Calculated properties

compound  symmetry  method  result
tetragonal Fe2PBr  P4mm  PBE+D3(BJ)  elastic constant C13 14.12 GPa; elastic constant C33 50.55 GPa; elastic constant C44 16.72 GPa
trigonal AlCuNi  P3m1  PBE  elastic constant C13 84.77 GPa; elastic constant C33 266.1 GPa; elastic constant C44 51.13 GPa; Poisson's ratio (Hill average) 0.327; longitudinal speed of sound in a polycrystal 5.545 km/s; transverse speed of sound in a polycrystal 2.811 km/s